Q: What does optB88-vdW give for Zr4PdPt3Ge4 in Pm (remark: doubtful: it includes the strain energy of another functional's geometry)?
A: The E_mix (ref. ZrPtGe and ZrPdGe, both Pnma) is -2.943 meV per atom.

Task: estimate the optB88-vdW result for PtPd3Zr4Ge4 in Pm, No. 6 (remark: doubtful: it includes the strain energy of another functional's geometry).
Answer: E_mix (ref. ZrPtGe and ZrPdGe, both Pnma) -2.908 meV per atom